Simulation summary

The point defect Sb_P in zinc-blende indium(III) phosphide (charge state q = 0) was studied in GGA-PBEsol, where its on-site force constant of Sb (in any direction) equals 9.8 eV/Å².
An In atom (in CH3In; bonded to C, and to 3 Mo of the surface) of reacted InMe3 (split into CH3In (on Mo) and 2 × CH3 (on Mo)) on p(2×1)-O/Mo(110) (0.5 ML, threefold hollow) (θ = 0.89 nm⁻²) was studied in PBEsol ΔSCF on r²SCAN+rVV10 geometries (remark: not checked against measurements; other products may be lower), where its core-level In 3d5/2 binding-energy shift (relative to In bonded to 3 C in gaseous InMe3, after adding the adsorbate-free surface's work function) equals -0.84 eV.
BC on Ir(111) was studied in rev-vdW-DF2, where its net Bader charge on the adsorbate equals -0.25 e, its work function change on adsorption (one adsorbate per 1.03 nm²) equals -0.04 eV and its highest harmonic wavenumber of the adsorbate equals 1022 cm-1.
The reaction O-H* + Mo(C6H6)2 → O-Mo(C6H6)(C6H6·H)* at a full inhibitor layer of (dimethylamino)trimethylsilane (bound by SiMe3(NMe2) + H* → SiC3H9* + C2H7N; 2.8 per nm²), less one molecule per cell, on amorphous SiO2 surface bearing 4.1 OH groups per nm² (surface cell area 1.45 nm²) was studied in r²SCAN+rVV10 (remark: one patch of a glass that a learned potential made; the slab has a lower form), where its reacting H-C distance at the transition state equals 1.44 Å, its reacting Mo-O distance at the transition state equals 2.22 Å, its reacting O-H distance at the transition state equals 1.27 Å and its reacting Mo-C distance at the transition state equals 2.34 Å.
(Y, H) co-doped rutile TiO2 (1 Ti-site Y and 1 interstitial H in 8 f.u.) (lowest-energy arrangement identified, zero stress, space group P1, ideal rutile cell setting with a ≤ b) was studied in PBEsol on r²SCAN+rVV10 geometries (remark: this method missed its lab check), where its optical permittivity along a equals 6.20, its optical permittivity along b equals 6.26 and its optical permittivity along c equals 7.05.
interstitial H in amorphous In-Ga-O with an In/Ga atomic ratio of 1/5 (180-atom supercell, sample 3) was studied in HSE06 + transition-state theory with r²SCAN prefactors (remark: a learned potential made the glass; the activation energy is too high, to judge by measurements), where its activation energy of the defect's diffusivity (charge +1, 100 to 400 °C) equals 1.63 eV and its log10 of the diffusivity's Arrhenius prefactor in cm²/s (charge +1, 100 to 400 °C) equals -0.5.
the gas-phase dissociative ionization e⁻ + Hf(NH3) → Hf⁺ + NH3 + 2 e⁻ was studied in PBE0-D3(BJ)//ωB97X-D3(BJ) (remark: not checked against measurements; an atom's spin-orbit lowering may be too small), where its thermochemical threshold energy at 0 K equals 7.24 eV.
sulfur at the Σ19 (331)[1-10] symmetric tilt grain boundary in face-centered cubic copper (lowest-energy interstitial site, one solute atom per 1.11 nm²) was studied in r²SCAN (remark: this method missed its lab check), where its segregation energy from a substitutional site in bulk Cu (negative if bound) equals -0.66 eV.
the gas-phase dissociative ionization e⁻ + GeCl2(OiPr) → GeCl(OiPr) + Cl⁺ + 2 e⁻ was studied in r²SCAN-D4//ωB97X-D3(BJ) (remark: not checked against measurements), where its thermochemical threshold energy at 0 K equals 15.10 eV.
Within r²SCAN+rVV10, polar orthorhombic (Pca21) HfO2 with Zr on 25% of the cation sites, with the dopants filling adjacent cation planes in turn, normal to the polar phase's b axis (stress-free, Hf24Zr8O64 cell, single domain, axis 1 the long one and 3 along the polarization as counted from fluorite) (remark: not checked against measurements) is found to have an elastic constant C44 of 96 GPa, an elastic constant C55 of 98 GPa and an elastic constant C66 of 139 GPa.
Within GGA-PBEsol, ZrO2 in the tetragonal P42/nmc structure with In replacing 12.5% of the cations, charge-balanced by vacancies on 3.12% of the O sites (σ = 0, single SQS configuration, Zr28In4O62) (remark: the same calculation in r2SCAN+rVV10 missed its lab check) is found to have a mean static permittivity (at fixed strain) of 48.1, a lowest principal static permittivity (at fixed strain) of 22.0, a middle principal static permittivity (at fixed strain) of 53.9 and a highest principal static permittivity (at fixed strain) of 68.4.
The reaction O-H* + Ru(EtCp)2 → O-Ru(EtCp)* + EtCpH (Ru(EtCp)2 = bis(ethylcyclopentadienyl)ruthenium) at a full inhibitor layer of (dimethylamino)trimethylsilane (bound by SiMe3(NMe2) + H* → SiC3H9* + C2H7N; 3.0 per nm²) on hydroxylated monoclinic ZrO2(-111), with 4.5 bridging OH per nm² (1.33 nm² cell, gas at 10 Pa) was studied in transition-state theory on rev-vdW-DF2//r²SCAN+rVV10 (remark: not checked against measurements; from a constrained structure, not a true saddle; the final products' energy is unknown; with estimated vibrations), where its log10 of the net rate per site in s⁻¹, ignoring competing reactions (150 °C) equals -67.2, its log10 of the net rate per site in s⁻¹, ignoring competing reactions (250 °C) equals -54.7 and its log10 of the net rate per site in s⁻¹, ignoring competing reactions (350 °C) equals -46.2.